First-principles data

| Crystal | System | Functional | Remark | Infrared intensity (per cell, field normal to the surface) [km/mol] |
|---|---|---|---|---|
| (OH + H)/Si(100)-(2×1) with one pair on every dimer and all pairs oriented alike along the row | band of the bend of SiH bonded to three Si (4 modes per cell) at the reacting site before the step O-H* + MoO2Cl2 → O-MoO2Cl* + HCl, lateral cell size 1.2 nm² | PBEsol | not checked against measurements | 0.4 |
| α-cristobalite SiO2(101) surface with 4.9 single silanol groups per nm² | band of the O-H stretch of hydrogen-bonded OH bonded to Si (the higher in wavenumber of 2 such; one mode per cell) at the reacting site after the step O-H* + HfCp(NMe2)3 → O-Hf(C5H5)(NMe2)2* + HNMe2, lateral cell size 1.6 nm² | PBEsol | not checked against measurements; the product may have lower forms | 22 |